First-principles data

An In atom (bonded to 5 O at 2.06 to 2.18 Å) in amorphous InGaZnO4 of low density (5.53 g/cm³) (defect-free, quenched sample 8) was studied in LAK on r2SCAN geometries (remark: such values missed their lab check, which had only other elements; a learned potential made the glass), where its C_Q(¹¹⁵In) equals -191 MHz.